Calculated properties

With transition-state theory on HSE06-D3(BJ)//r2SCAN+rVV10, we obtain for the reaction BCl3(g) + H* → BCl2* + HCl(g) (exchange with a surface group; the two bonds swap partners) at a surface Si atom on H-covered Si(110) (1.25 nm² cell) (remark: not checked against measurements) a log10 k_ads→TS (k in s⁻¹) at 800 °C of 3.6 and a log10 k_ads→TS (k in s⁻¹) at 1000 °C of 5.0. With transition-state theory on ωB97M-V//r2SCAN+rVV10 with a CCSD(T) cluster correction, we obtain for the reaction O-H* + O-SiCl3* → (O)2SiCl2* + HCl (later ligand exchange; following O-H* + SiCl4 → O-SiCl3* + HCl; the grafted Si is bonded to one O of the surface) on a-SiO2 with 4.1 OH/nm² (surface cell area 1.45 nm²) (remark: r2SCAN+rVV10 missed its lab check on barriers; one patch of a glass that a learned potential made) a log k (base 10, s⁻¹), 100 °C of -5.1, a log k (base 10, s⁻¹), 200 °C of -1.6, a log k (base 10, s⁻¹), 300 °C of 0.6 and a log k (base 10, s⁻¹), 400 °C of 2.1.